Simulation summary

crystal, case, functional, remark, result
gaseous PEt3, name: triethylphosphine, binary-encounter-Bethe (BEB) theory on G0W0 levels//ωB97X-D3(BJ), not checked against measurements, total electron impact ionisation cross-section at 10 eV 0.400 Å²; total electron impact ionisation cross-section at 12 eV 1.16 Å²; total electron impact ionisation cross-section at 15 eV 3.47 Å²; total electron impact ionisation cross-section at 20 eV 8.70 Å²; total electron impact ionisation cross-section at 30 eV 16.1 Å²; total electron impact ionisation cross-section at 50 eV 21.6 Å²
gaseous ScCp2Br, name: bromobis(cyclopentadienyl)scandium, binary-encounter-Bethe (BEB) theory on G0W0 levels//ωB97X-D3(BJ), not checked against measurements, total electron impact ionisation cross-section at 10 eV 0.785 Å²; total electron impact ionisation cross-section at 12 eV 3.16 Å²; total electron impact ionisation cross-section at 15 eV 7.17 Å²; total electron impact ionisation cross-section at 20 eV 14.1 Å²; total electron impact ionisation cross-section at 30 eV 23.8 Å²; total electron impact ionisation cross-section at 50 eV 31.1 Å²
gaseous TiBr2, name: titanium dibromide, binary-encounter-Bethe (BEB) theory on G0W0 levels//ωB97X-D3(BJ), not checked against measurements, total electron impact ionisation cross-section at 10 eV 0.0883 Å²; total electron impact ionisation cross-section at 12 eV 0.896 Å²; total electron impact ionisation cross-section at 15 eV 3.35 Å²; total electron impact ionisation cross-section at 20 eV 6.57 Å²; total electron impact ionisation cross-section at 30 eV 10.2 Å²; total electron impact ionisation cross-section at 50 eV 12.5 Å²
gaseous nPr, name: propyl radical, binary-encounter-Bethe (BEB) theory on G0W0 levels//ωB97X-D3(BJ), not checked against measurements, total electron impact ionisation cross-section at 10 eV 0.148 Å²; total electron impact ionisation cross-section at 12 eV 0.341 Å²; total electron impact ionisation cross-section at 15 eV 1.09 Å²; total electron impact ionisation cross-section at 20 eV 3.08 Å²; total electron impact ionisation cross-section at 30 eV 6.09 Å²; total electron impact ionisation cross-section at 50 eV 8.49 Å²
gaseous CClBr2, name: dibromochloromethyl radical, binary-encounter-Bethe (BEB) theory on G0W0 levels//ωB97X-D3(BJ), not checked against measurements, total electron impact ionisation cross-section at 10 eV 0.144 Å²; total electron impact ionisation cross-section at 12 eV 0.614 Å²; total electron impact ionisation cross-section at 15 eV 2.58 Å²; total electron impact ionisation cross-section at 20 eV 5.93 Å²; total electron impact ionisation cross-section at 30 eV 10.2 Å²; total electron impact ionisation cross-section at 50 eV 13.3 Å²
gaseous RuI4, name: ruthenium tetraiodide, binary-encounter-Bethe (BEB) theory on G0W0 levels//ωB97X-D3(BJ), not checked against measurements, total electron impact ionisation cross-section at 10 eV 0.858 Å²; total electron impact ionisation cross-section at 12 eV 3.62 Å²; total electron impact ionisation cross-section at 15 eV 9.29 Å²; total electron impact ionisation cross-section at 20 eV 16.2 Å²; total electron impact ionisation cross-section at 30 eV 24.0 Å²; total electron impact ionisation cross-section at 50 eV 28.2 Å²
gaseous NiCp(OH), name: (cyclopentadienyl)(hydroxo)nickel, binary-encounter-Bethe (BEB) theory on G0W0 levels//ωB97X-D3(BJ), not checked against measurements, total electron impact ionisation cross-section at 10 eV 0.240 Å²; total electron impact ionisation cross-section at 12 eV 1.00 Å²; total electron impact ionisation cross-section at 15 eV 2.57 Å²; total electron impact ionisation cross-section at 20 eV 5.76 Å²; total electron impact ionisation cross-section at 30 eV 10.7 Å²; total electron impact ionisation cross-section at 50 eV 15.3 Å²
gaseous SiH2(CO), name: carbonyldihydridosilicon, binary-encounter-Bethe (BEB) theory on G0W0 levels//ωB97X-D3(BJ), not checked against measurements, total electron impact ionisation cross-section at 10 eV 0.241 Å²; total electron impact ionisation cross-section at 12 eV 0.725 Å²; total electron impact ionisation cross-section at 15 eV 1.70 Å²; total electron impact ionisation cross-section at 20 eV 3.32 Å²; total electron impact ionisation cross-section at 30 eV 5.63 Å²; total electron impact ionisation cross-section at 50 eV 7.24 Å²
gaseous Te(vinyl), name: vinyltellurium, binary-encounter-Bethe (BEB) theory on G0W0 levels//ωB97X-D3(BJ), not checked against measurements, total electron impact ionisation cross-section at 10 eV 0.778 Å²; total electron impact ionisation cross-section at 12 eV 1.84 Å²; total electron impact ionisation cross-section at 15 eV 3.58 Å²; total electron impact ionisation cross-section at 20 eV 6.04 Å²; total electron impact ionisation cross-section at 30 eV 9.13 Å²; total electron impact ionisation cross-section at 50 eV 11.0 Å²
gaseous RuH2Cl, name: chlorodihydridoruthenium, binary-encounter-Bethe (BEB) theory on G0W0 levels//ωB97X-D3(BJ), "not checked against measurements; a species has a lower, rearranged form", total electron impact ionisation cross-section at 10 eV 0.208 Å²; total electron impact ionisation cross-section at 12 eV 0.808 Å²; total electron impact ionisation cross-section at 15 eV 2.66 Å²; total electron impact ionisation cross-section at 20 eV 5.36 Å²; total electron impact ionisation cross-section at 30 eV 8.58 Å²; total electron impact ionisation cross-section at 50 eV 10.8 Å²
gaseous Pt(OAc)2, name: bis(acetato)platinum, binary-encounter-Bethe (BEB) theory on Hartree-Fock orbitals with an ωB97M-V threshold, not checked against measurements, total electron impact ionisation cross-section at 10 eV 0.0974 Å²
gaseous SeBr2, name: selenium dibromide, binary-encounter-Bethe (BEB) theory on G0W0 levels//ωB97X-D3(BJ), not checked against measurements, total electron impact ionisation cross-section at 10 eV 0.216 Å²; total electron impact ionisation cross-section at 12 eV 0.987 Å²; total electron impact ionisation cross-section at 15 eV 3.19 Å²; total electron impact ionisation cross-section at 20 eV 6.54 Å²; total electron impact ionisation cross-section at 30 eV 10.4 Å²; total electron impact ionisation cross-section at 50 eV 12.9 Å²
gaseous CCl2I, name: dichloroiodomethyl radical, binary-encounter-Bethe (BEB) theory on G0W0 levels//ωB97X-D3(BJ), not checked against measurements, total electron impact ionisation cross-section at 10 eV 0.166 Å²; total electron impact ionisation cross-section at 12 eV 0.881 Å²; total electron impact ionisation cross-section at 15 eV 2.89 Å²; total electron impact ionisation cross-section at 20 eV 6.28 Å²; total electron impact ionisation cross-section at 30 eV 10.6 Å²; total electron impact ionisation cross-section at 50 eV 13.7 Å²
gaseous RuOBr3, name: tribromooxoruthenium, binary-encounter-Bethe (BEB) theory on G0W0 levels//ωB97X-D3(BJ), not checked against measurements, total electron impact ionisation cross-section at 10 eV 0.0375 Å²; total electron impact ionisation cross-section at 12 eV 0.891 Å²; total electron impact ionisation cross-section at 15 eV 3.71 Å²; total electron impact ionisation cross-section at 20 eV 8.33 Å²; total electron impact ionisation cross-section at 30 eV 14.1 Å²; total electron impact ionisation cross-section at 50 eV 18.3 Å²
gaseous Co(SiH3)(CO)4, name: tetracarbonyl(silyl)cobalt, binary-encounter-Bethe (BEB) theory on G0W0 levels//ωB97X-D3(BJ), not checked against measurements, total electron impact ionisation cross-section at 10 eV 0.155 Å²; total electron impact ionisation cross-section at 12 eV 0.717 Å²; total electron impact ionisation cross-section at 15 eV 1.89 Å²; total electron impact ionisation cross-section at 20 eV 5.09 Å²; total electron impact ionisation cross-section at 30 eV 11.1 Å²; total electron impact ionisation cross-section at 50 eV 16.7 Å²
gaseous [CuI]2, name: copper monoiodide dimer, binary-encounter-Bethe (BEB) theory on G0W0 levels//ωB97X-D3(BJ), not checked against measurements, total electron impact ionisation cross-section at 10 eV 0.254 Å²; total electron impact ionisation cross-section at 12 eV 1.45 Å²; total electron impact ionisation cross-section at 15 eV 3.66 Å²; total electron impact ionisation cross-section at 20 eV 6.64 Å²; total electron impact ionisation cross-section at 30 eV 10.8 Å²; total electron impact ionisation cross-section at 50 eV 14.5 Å²